First-principles data

| Crystal | Functional | Energy change from the start [eV] |
|---|---|---|
| Si: silicon with 1 F, 3 Si and 1 H added, in charge state +2, structure 7d4bfc | PBEsol | 0.06 |